According to r2SCAN meta-GGA, neutral antisite Al on the Y sublattice (site 2 of 2) in Y2Sc3AlN6 (Pm, monoclinic) (24-atom supercell, elemental reference states) has a defect formation energy of 1.67 eV.